First-principles data

crystal & symmetry & case & theory & remark & result \\
\hline
CdMgSn2O6 & R3 & +1.2% biaxial strain in the (11-20) plane & r2SCAN+D3(BJ) & - & effective mass of electrons 0.24 m_0 \\
OsPb & P2₁3 & - & PET-MAD-S 1.6 (machine-learned potential) & - & enthalpy of formation 1.13 eV/atom \\
GaAlNP & P3m1 & - & PBEsol & without LO-TO splitting & highest optical phonon frequency at Γ 543 cm-1 \\
PbGe₃ & P3m1 & - & LDA & - & frequency of the lowest Γ-point optical mode (negative values denote imaginary frequencies) 32.04 cm-1 \\
Pb4SSe3 & P-6m2 & - & PBEsol & doubtful & mean electronic dielectric constant ε_∞ 11.55; orientationally averaged refractive index in the long-wavelength limit 3.398 \\
In₃AlGa₂P₆ & P31m & - & r2SCAN & without LO-TO splitting & highest optical phonon frequency at Γ 414 cm-1 \\
ordered Ga₀.₅Al₀.₅P & P3m1 & - & PET-OMAD-S (machine-learned potential) & without LO-TO splitting & highest optical phonon frequency at Γ 436 cm-1 \\
Sc₂BiAlO₆ & R3 & - & LDA & - & effective mass of electrons 0.91 m_0 \\